DFT results

(2,4-dimethylpentadienyl)(ethylcyclopentadienyl)ruthenium adsorbed on a full inhibitor layer of butylphosphonic acid (bound by BuPO3H2 + OH* → PC4H10O3* + H2O; 0.7 per nm²) on methyl-terminated amorphous SiO2 with residual OH (2.8 Si-CH3 and 1.4 OH per nm²), a model of SiOCH (1.45 nm² supercell, gas pressure 10 Pa) was studied in transition-state theory on optB88-vdW//r2SCAN+rVV10 (remark: not checked against measurements; one patch of a glass that a learned potential made; the slab may have a lower form; with estimated vibrations), where its log10 θeq of the intact molecule at 250 °C, neglecting reactions equals -5.0.
Tricarbonyl(trimethylenemethane)ruthenium adsorbed on a full inhibitor layer of trichloro(propyl)silane (bound by Si(nPr)Cl3 + H* → SiC3H7Cl2* + HCl; 2.6 per nm²) on a-Si3N4 with an areal density of 4.3 per nm² for NH2 and 4.3 per nm² for NH (1.16 nm² supercell, gas pressure 10 Pa) was studied in transition-state theory on HSE06-D3(BJ)//r2SCAN+rVV10 (remark: not checked against measurements; one patch of a glass that a learned potential made; the slab has a lower form; with estimated vibrations), where its log10 θeq of the intact molecule at 250 °C, neglecting reactions equals -8.3.
Within transition-state theory on optB88-vdW//r2SCAN+rVV10, tetrakis(dimethylamido)hafnium adsorbed on a full inhibitor layer of 2,2,6,6-tetramethyl-3,5-heptanedione (enol) (bound by Hthd → C11H19O2* + ½ H2; 1.9 per nm²), less one molecule per cell, on clean (0001) surface of ruthenium (1.57 nm² supercell, gas pressure 10 Pa) (remark: not checked against measurements; with estimated vibrations) is found to have a log10 θeq of the intact molecule at 250 °C, neglecting reactions of -5.3.
MoO2Cl2 adsorbed on a full inhibitor layer of dichlorodimethylsilane (bound by SiMe2Cl2 → SiC2H6* + 2 Cl*; 2.0 per nm²) on clean (110) surface of tungsten (1.48 nm² supercell, gas pressure 10 Pa) was studied in transition-state theory on rev-vdW-DF2//r2SCAN+rVV10 (remark: not checked against measurements; the inhibitors move aside, over an unknown barrier; with estimated vibrations), where its log10 θeq of the intact molecule at 400 °C, neglecting reactions equals 0.0.
Within transition-state theory on HSE06-D3(BJ)//r2SCAN+rVV10, (cyclopentadienyl)tris(dimethylamido)hafnium adsorbed on a full inhibitor layer of butyltrihydroxysilane (bound by Si(nBu)(OH)3 + OH* → SiC4H11O3* + H2O; 4.2 per nm²), less one molecule per cell, on non-crystalline HfO2 with 6.7 surface OH groups per square nanometer (1.19 nm² supercell, gas pressure 10 Pa) (remark: not checked against measurements; one patch of a glass that a learned potential made; the reference layer relaxed to a lower form; with estimated vibrations) is found to have a log10 θeq of the intact molecule at 250 °C, neglecting reactions of -7.3.
Within transition-state theory on HSE06-D3(BJ)//r2SCAN+rVV10, tetrakis(ethylmethylamido)hafnium adsorbed on unpassivated a-Al2O3 slab without adsorbates (1.11 nm² supercell, gas pressure 10 Pa) (remark: not checked against measurements; crowded by its periodic images; includes a rearrangement of the surface; one patch of a glass that a learned potential made) is found to have a log10 θeq of the intact molecule at 250 °C, neglecting reactions of 0.0.
Within transition-state theory on rev-vdW-DF2//r2SCAN+rVV10, bis(cyclopentadienyl)ruthenium adsorbed on a full inhibitor layer of 3-hexyne (bound by hexyne → C6H9* + ½ H2; 2.8 per nm²), less one molecule per cell, on bare TiN(100) (1.78 nm² cell, gas at 10 Pa) (remark: not checked against measurements; with estimated vibrations) is found to have a log10 θeq of the intact molecule at 250 °C, neglecting reactions of -5.8.
Within transition-state theory on rev-vdW-DF2//r2SCAN+rVV10, MoO2Cl2 adsorbed on a full inhibitor layer of butylamine (bound by BuNH2 → C4H10N* + ½ H2; 5.9 per nm²), less one molecule per cell, on clean (110) surface of molybdenum (1.54 nm² supercell, gas pressure 10 Pa) (remark: not checked against measurements; it binds more strongly between the inhibitors; the adsorbed precursor is ionized, so this holds only at about one per cell; with estimated vibrations) is found to have a log10 θeq of the intact molecule at 400 °C, neglecting reactions of -7.2.